Calculations on α-Sn(110) surface (space group Fd-3m) (4.6 Å thick hydrogen-passivated film) with PBEsol yield a distance between the film's outermost nuclei other than H of 2.219 Å and a shortest distance between two atoms other than H of 2.784 Å.

Calculations on NbMoB4(11-20) surface (space group P6/mmm) (t_film = 7.7 Å) with PBEsol yield a work function of 5.0 eV.

Calculations on a neutral vacancy on the Cl sublattice (V_Cl) in KO3Cl phase II (45-atom supercell) with r²SCAN+D3(BJ) yield a net spin moment of the cell of 1 μB and a largest spin moment on one atom of 0.299 μB.

With PBEsol, we obtain for Se substituting for P (site 5 of 6) in In4Ga3P6As (space group Cm) (1 in 12) (remark: doubtful) a substitution energy of 0.3 eV.